Ag2CuAsS4 (space group Pc, no. 7) / r²SCAN+rVV10 / ρ_calc: 4.85 g/cm3 / energy relative to competing phases: 21 meV/atom / cohesive energy (E_coh): 3.41 eV atom⁻¹
zinc-blende beryllium selenide / r2SCAN / shear modulus μ: 57 GPa / Young's modulus (Y): 138 GPa
Pr2AgSi3 (space group P6/mmm, no. 191) / r2SCAN / cell volume per atom: 22 Å^3/atom
MgHg4Te5 (space group I-4, no. 82), temperature: 300 / Boltzmann equation in the hybrid HSE06 / orientationally averaged κph at T = 300 K from the BTE with HSE06 force constants: 0.95 W/m·K / κL along the lowest-κ direction at 300 K (HSE06, BTE): 0.91 W/m·K / lattice thermal conductivity anisotropy ratio κ_max/κ_min at 300 K (BTE, HSE06): 1.08 / mean phonon Γ/ω (HSE06, 300 K): 6.6 %
Mg3ZnN (space group Pm-3m, no. 221) / r2SCAN / computed Eg: 0.0 eV
Heusler Co2FeGe (space group Fm-3m, no. 225) / r2SCAN / ρ_calc: 8.83 g/cm3 / energy relative to competing phases: -23 meV/atom / cohesive energy (E_coh): 4.69 eV atom⁻¹
CsPd2Sb (space group Pmmn, no. 59) / r²SCAN+rVV10 / shear modulus μ: 15 GPa / Young's modulus (Y): 39 GPa
BiMg2GaN4 (010) (space group Pmn2_1, no. 31) / r2SCAN / IP: 5.0 eV
Ca2BN (space group Pnma, no. 62), temperature: 300, grain: 20 / r²SCAN+rVV10 (remark: without scattering by electrons; metallic, and in good metals electrons carry most of the heat; the lattice part leaves out scattering by electrons, so may be too high) / LTC in the direction of easiest heat flow at 300 K from the phonon Boltzmann equation at the r2SCAN level: 5.55 W/m·K / isotropic average of the lattice thermal conductivity tensor at 300 K without isotopic disorder (phonon Boltzmann equation, r2SCAN meta-GGA): 3.28 W/m·K / lattice contribution to the thermal conductivity along a at 300 K (Boltzmann transport, r2SCAN functional): 2.61 W/m·K / b-axis lattice thermal conductivity at 300 K from the Boltzmann transport equation with r2SCAN: 5.55 W/m·K / c-axis phonon thermal conductivity κph at T = 300 K (Boltzmann transport equation, r²SCAN meta-GGA): 1.54 W/m·K
Tb4PtGa12 (space group Im-3m, no. 229) / r²SCAN, for the best-conducting or the mean polarisation / energy of the lowest-lying plasmon mode for the most conducting or the mean polarization: 14.52 eV
In4GeSe4 (space group Pa-3) / HSE06 / computed minimum direct band gap: 1.47 eV
AgGe3Te4 (space group Pm, no. 6) / Boltzmann equation in r²SCAN+rVV10 (remark: without scattering by electrons; metallic, and in good metals electrons carry most of the heat; the lattice part leaves out scattering by electrons, so may be too high) / κph anisotropy ratio (max/min, 300 K, r2SCAN-BTE): 1.62 / lowest principal lattice thermal conductivity at 300 K from the phonon Boltzmann equation with r2SCAN force constants: 1.08 W/m·K / direction-averaged lattice thermal conductivity κL at 300 K from dispersion-corrected r2SCAN: 1.43 W/m·K
Sm2(CN2)3 (space group C2/m, no. 12) / HSE06 / lattice contribution to the thermal conductivity at 300 K, maximum over all directions (Boltzmann transport, HSE06): 10.80 W/m·K
MgHg2Se3 (space group Imm2, no. 44) / r²SCANh / cell volume per atom: 28 Å^3/atom
Mg(SH)I (space group P63mc) / at 0 K, r²SCAN+rVV10 / largest component of the clamped Pockels tensor: 3.85 pm/V / largest n³r at constant strain: 27.0 pm/V / clamped n³r/ε in the optimal direction (ε parallel to the applied field): 5.47 pm/V
RbCuHfSe3 (space group Cmcm) / r2SCAN / ρ_calc: 6.19 g/cm3 / energy relative to competing phases: -60 meV/atom / cohesive energy (E_coh): 4.40 eV atom⁻¹
rock-salt calcium polonide / phonons at Γ and the response to a field (r²SCAN) / static dielectric constant εs (AMSET input): 12.7 / effective POP energy: 24 meV
Cu2CdGeTeS3 (space group C2, no. 5), temperature: 300 / r2SCAN / LTC in the direction of easiest heat flow at 300 K from the phonon Boltzmann equation at the r2SCAN level: 2.79 W/m·K / isotropic average of the lattice thermal conductivity tensor at 300 K without isotopic disorder (phonon Boltzmann equation, r2SCAN meta-GGA): 2.68 W/m·K / four-phonon scattering fraction for heat-carrying modes at 300 K from the Boltzmann transport equation with r2SCAN: 10.9 % / phonon mean free path at 50% cumulative lattice thermal conductivity at 300 K (BTE, r2SCAN): 129.8 nm / lattice contribution to the thermal conductivity along a at 300 K (Boltzmann transport, r2SCAN functional): 2.78 W/m·K / b-axis lattice thermal conductivity at 300 K from the Boltzmann transport equation with r2SCAN: 2.68 W/m·K
In5SnSb3Te (space group P1, no. 1) / HSE06 with spin-orbit coupling where it matters, at 300 K / conduction-band DOS effective mass from HSE06: 0.01 mₑ
Zr2SnN (space group P6_3/mmc, no. 194) / r2SCAN / formation energy per atom: -1.2 eV atom⁻¹
Zr5MnSb2 (space group I4/mcm, no. 140) / r2SCAN / ⟨ε2^inter⟩ (λ = 800–2500 nm): 41.1 / volume-normalized absorption cross-section of a small spherical particle in water, averaged over λ = 700–1350 nm: 5.4 μm² per μm³ / volume-normalized absorption cross-section of a small spherical particle in water, averaged over λ = 400–700 nm: 16.5 μm² per μm³
Ti3GeO8 (space group P2/m) / r²SCANh (remark: without LO-TO splitting) / top zone-centre optical mode: 845 cm^-1
magnesium carbodiimide (space group R-3m, no. 166) / strained cells' levels (r²SCAN, without spin-orbit coupling) / hole deformation potential: 2.3 eV
Ga4Se3S2 (space group C2/m, no. 12) / LDA / spin-fluctuation repulsion parameter μₛ: 0.03